Calculated properties

monoclinic Ca5As4P4 (C2/m) | r2SCAN+rVV10 | net magnetic moment μ 0.00 μB per atom
Cs4IrO4 (C2/m) | DFT-HSE06 | calculated band gap 2.26 eV
Gd3ScO6 (R-3), temperature: 300 | Boltzmann equation in the hybrid HSE06 (remark: without scattering by spins) | average lattice thermal conductivity at 300 K (HSE06) 9.61 W/(m K) | LTC in the most thermally resistive direction at 300 K from the phonon Boltzmann equation at the HSE06 level 8.81 W/(m K) | ratio of maximum to minimum directional lattice thermal conductivity at 300 K from the Boltzmann transport equation with HSE06 1.14
Y4Pd3Ga (Pmm2) | r2SCAN, from the Fermi surface | mean intraband plasma frequency 3.22 eV
PbSb2Te4 (R-3m) | Boltzmann equation in r2SCAN+rVV10 | fractional contribution of intermode tunnelling to κph at T = 300 K from the phonon Boltzmann equation in r2SCAN 18.53 % | max-to-min anisotropy ratio of the phonon thermal conductivity at 300 K from r²SCAN BTE calculations 2.35 | minimum principal component of κph(300 K) from the BTE at the r²SCAN level 0.56 W/(m K) | mean fractional phonon linewidth at T = 300 K from r²SCAN Boltzmann transport calculations 3.89 % | mean κ_lat at T = 300 K obtained by solving the phonon Boltzmann equation with r2SCAN force constants 1.06 W/(m K)
orthorhombic Sc5Tc2C7 (Cmmm) | isotropic Eliashberg theory in r2SCAN | isotropic Eliashberg Tc 0.0 K
monoclinic Na3Sn4S8 (C2/m), start: r²SCAN | G0W0 from r2SCAN | Z(EF) from r2SCAN-based G0W0 0.624 | quasiparticle band narrowing at the Fermi energy (G₀W₀ on top of r²SCAN) -4 % | G0W0 occupied bandwidth (r2SCAN starting point) 1.39 eV
(010) orthorhombic AlSbSe3 surface (Cmc2_1) | r2SCAN+rVV10 | ionisation energy 5.58 eV
hexagonal Sr2CuZn2P3 (P6_3/mmc) | DD-r2SCANH with spin-orbit coupling | calculated band gap 0.86 eV
rhombohedral BaMg2Sb2O8 (R-3) | DFT-r2SCAN | shear modulus 35 GPa | elastic modulus (E) 85 GPa
rhombohedral CaBi2Se4 (R-3m) | DFT-r2SCAN | volumetric mass density 6.27 g/cm^3 | energy relative to competing phases 17 meV/atom | E_coh per atom 3.35 eV/atom
trigonal Mg3SeS2 (P-3m1) | DFT-r2SCAN | ε∞ (r2SCAN) 5.19